Simulation summary

elementary reaction CH₃OH* → CH₃* + OH* on the Sc–Si termination of ScSi(010) (indices for a cell with c < a < b) by rev-vdW-DF2 (remark: not checked against measurements; the program warned about an electronic state) -> ΔE_rxn (species adsorbed separately) -1.90 eV
the reaction Mo(NH)F4* → MoF4* + NH* on Mo/N-terminated β-Mo2N(001) by optB88-vdW//rev-vdW-DF2 (remark: this method puts whole depositions too far uphill) -> ΔE_rxn (species adsorbed separately) -0.13 eV